DFT results

Ca2AuBi (110) surface (Fm-3m, cubic), 5.3 Å film | HSE06 | electron affinity: 2.85 eV
TlGeF2Br (P21/m, monoclinic), isolated sheet, 1 layer | HSE06 (remark: doubtful: the cell may not be fully relaxed) | electron affinity: 2.54 eV
BaHAt (100) surface (P4/nmm, tetragonal), 9.4 Å film | HSE06 | electron affinity: 1.44 eV
Cs2MoOBr5 (100) surface (I4mm, tetragonal), 15.0 Å film | r²SCAN+D3(BJ) | electron affinity: 4.57 eV
monoclinic fergusonite lutetium niobate (010) surface, 10.8 Å film | HSE06 | electron affinity: 3.17 eV
KNa2P (100) surface (Pmmn, orthorhombic), 19.6 Å film | PBEsol+D3(BJ) | electron affinity: 2.54 eV
ordered Si0.5Ge0.25Sn0.25 (100) surface (Ama2, orthorhombic), 8.0 Å film, hydrogen-capped | HSE06 | electron affinity: 3.32 eV
aluminum sulfide (Al2S3) (C2/m, monoclinic), (100) slab, 14.9 Å film | PBEsol | electron affinity: 4.50 eV
WMo2Se3Te3 (Cm, monoclinic), isolated sheet, 2 layers | rev-vdW-DF2 (remark: doubtful) | electron affinity: 3.79 eV
Sr2CaBN3 (110) surface (P4/mmm, tetragonal), 10.4 Å film | rev-vdW-DF2 | electron affinity: 1.86 eV
RaBe2P2 (I4/mmm), (100) surface, 7.5 Å film | HISS | electron affinity: 3.57 eV
Mg2CdHgSe4 (Cm), (010) surface, 4.3 Å film | HISS+SOC | electron affinity: 3.45 eV
CsNa2Bi (10-11) surface (P-3m1, trigonal), 8.9 Å film | TASK | electron affinity: 0.96 eV
Y2PdAs2 (P63mc), (11-20) surface, 4.2 Å film | rMS-RPBEl | electron affinity: 3.35 eV
ordered In0.5Ga0.5S0.25Se0.75 (Pm, monoclinic), isolated sheet, 1 layer | r²SCAN (remark: doubtful) | electron affinity: 4.21 eV
HRhS2 (Pmn21, orthorhombic), isolated sheet, 2 layers | TM | electron affinity: 4.70 eV
ScAg2InO4 (10-10) surface (P-3m1, trigonal), 11.2 Å film | r²SCAN | electron affinity: 4.42 eV
CeCo2Ge2 (I4/mmm), (100) surface, 4.0 Å film | PBEsol+SOC | electron affinity: 4.05 eV
Cd3S2Te (Imm2), (010) surface, 19.3 Å film | r²SCAN+D3(BJ)-ATM+SOC | electron affinity: 4.25 eV
ZrSnS4 (P21/m), sheet, 2 layers | LDA | electron affinity: 5.67 eV
CsBeCl3 (110) surface (C2/m, monoclinic), 20.9 Å film | PBEsol | electron affinity: 1.05 eV
LaZnPO (101) surface (P4/nmm, tetragonal), 3.6 Å film | HSE06 | electron affinity: 1.67 eV
ordered Cd0.8Hg0.2S0.8Se0.2 (010) surface (Cm, monoclinic), 4.2 Å film | r²SCAN | electron affinity: 3.85 eV
antimony telluride (Sb2Te3) (P-3m1, trigonal), isolated sheet, 1 layer | rVV10 | electron affinity: 4.51 eV